Calculated properties

## LiCoAl2 [Fm-3m]
DFT-r2SCAN results
formation energy from the elements: -0.31 eV/atom

## orthorhombic VO(OH) [Pca2₁, #29]
r²SCAN+rVV10 results
formation energy from the elements: -2.11 eV/atom

## rhombohedral Na₂FeTeO₆ [R3, #146]
r²SCAN+U results
formation energy from the elements: -1.54 eV/atom

## NiMnO(PO4) [C2/c]
r²SCAN+U results
formation energy from the elements: -2.10 eV/atom

## tetragonal LuRu₂Ge₂ [I4/mmm, #139]
DFT-r2SCAN results
formation energy from the elements: -0.64 eV/atom

## anti-Ruddlesden-Popper Ca₄P₂O
vdW-DF-cx results
formation energy from the elements: -1.80 eV/atom

## orthorhombic LiSrGaAs₂ [Cmme, #67]
DFT-r2SCAN results
formation energy from the elements: -0.88 eV/atom

## Mo2FeSi2 [P4/mbm]
DFT-r2SCAN results
formation energy from the elements: -0.26 eV/atom

## Tl2RuCl6 [I4/mmm]
r²SCAN+rVV10 results
formation energy from the elements: -1.07 eV/atom

## PdSn [P213]
DFT-r2SCAN results
formation energy from the elements: -0.36 eV/atom

## BaThO3 [I4/mmm]
DFT-r2SCAN results
formation energy from the elements: -3.60 eV/atom

## tetragonal SrCu₂SiS₄ [I4̄2m, #121]
DFT-r2SCAN results
formation energy from the elements: -1.03 eV/atom

## trigonal PtBeAl₃ [P3m1, #156]
DFT-PBE results
formation energy from the elements: -0.40 eV/atom

## cubic TiNb₂Mo [Fm3̄m, #225]
DFT-r2SCAN results
formation energy from the elements: -0.02 eV/atom

## monoclinic LuPt₂In [C2/m, #12]
DFT-r2SCAN results
formation energy from the elements: -1.02 eV/atom

## Zr2NiAs [P21/m]
DFT-r2SCAN results
formation energy from the elements: -0.93 eV/atom